Computed values

compound  space group  case  theory  result
HfSiC2  P3m1  -  DFT (PBE)  E$_{form}$ -0.14 eV atom⁻¹
ordered PbHf$_{0.5}$Ti$_{0.5}$O$_{3}$  P4mm  -1.5% biaxial strain in the (100) plane  DFT (PBE)  theoretical density 8.990 g/cc; mean nearest-neighbour (NN) spacing 2.058 Å; first-shell O bond distance (max.) 2.078 Å; strain perpendicular to the (100) plane 0.983 %
ordered Sn$_{0.5}$Ge$_{0.5}$S$_{0.5}$Se$_{1.5}$  P3m1  +2% uniaxial strain along [1-100], other dimensions held  PET-MAD-S 1.6+D3(BJ) (machine-learned potential)  energy relative to the unstrained structure 3.171 meV per atom; uniaxial stress σ (positive in tension) 2.031 GPa
WTeSe  -  2D form, +1.5% biaxial strain in its plane  HSE03  calculated lowest direct bandgap 1.599 eV